Simulation summary

r2SCAN meta-GGA predicts that the (110) facet of ZrTaIr2 (P4/mmm) (8.4 Å thick film) has an E_vac − EF of 4.18 eV. HSE06 hybrid DFT predicts that the (11-20) facet of V4AlC2P (P-6m2) (5.9 Å thick film) has an E_vac − EF of 4.11 eV. HSE06 hybrid DFT predicts that the (11-20) surface of SrCaAu2Ga2 (P-3m1) (4.6 Å film) has an E_vac − EF of 3.31 eV. DFT (PBEsol) predicts that the (100) surface of Ni8Cu3 (C2/m) (11.3 Å film) has an E_vac − EF of 4.83 eV. r²SCAN+D3(BJ)+SOC predicts that the (110) facet of NbRu3Ge2 (P4/mmm) (4.2 Å thick film) has an E_vac − EF of 4.61 eV. r2SCAN meta-GGA predicts that the (001) facet of Ni3Si4 (C2/m) (4.5 Å thick film) has an E_vac − EF of 4.55 eV. rev-vdW-DF2 predicts that a slab cut parallel to the (001) plane of Ir2Rh (ca. 11 Å thick, outermost rhodium exchanged for gold) has an E_vac − EF of 5.82 eV. DFT-LDA predicts that the (001) facet of AgInBi (Immm) (11.7 Å thick film) has an E_vac − EF of 4.34 eV.